Calculated properties

crystal & space group & system & theory & theoretical E$_{gap}$ [eV] & observed \\
\hline
KF & Fm-3m & on the r2SCAN structure & G₀W₀@PBE & 10.37 & band gap 11.0 eV (rock-salt, approximate) \\